{"compound": "CaNi4Zn", "space_group": "P-6m2, No. 187", "method": "r2SCAN+SOC", "MAE density [MJ/m³]": -0.18, "magneto-crystalline anisotropy energy E_MCA [meV per magnetic atom]": -0.024, "spin magnetization [T]": 0.16}
{"compound": "KAg3Mg4F12", "space_group": "Im-3, No. 204", "method": "r2SCAN", "average partial charge on potassium by Bader partitioning [e]": 0.88, "average partial charge on silver by Bader partitioning [e]": 0.79, "average partial charge on magnesium by Bader partitioning [e]": 1.79, "average partial charge on fluorine by Bader partitioning [e]": -0.87}